First-principles data

| Crystal | Symmetry | Case | Theory | DOS within ~0.4 eV of EF [states/eV per atom] |
|---|---|---|---|---|
| LaGa6 | P4/nbm | In substituting for Ga (5-fold site), 1 in 24 | rMS-RPBEl | 0.249 |
| Pt3TeS3Se2 | P3m1 | F_i^{×}, 36-atom supercell | r2SCAN+rVV10 | 0.148 |